DFT results

r2SCAN predicts that ReF4 (space group Fdd2, No. 43) has a density of 6.45 g/cm^3 and an E_coh of 4.42 eV per atom. Experimentally, ReF4 (tetragonal) has a density of 7.49 g/cm³ (298 K). PBE gives Ru2TaHfSb2 (space group I-42d, No. 122) a magnetic moment of 0.0 μB/atom. r2SCAN+rVV10 gives AuCs2Br4 (space group Cmmm, No. 65) a heat of formation of -1.3 eV per atom. DD-r2SCANH with spin-orbit coupling gives γ-CuCl a DD-r²SCANH direct–fundamental gap difference Eg,dir − Eg of 0.00 eV.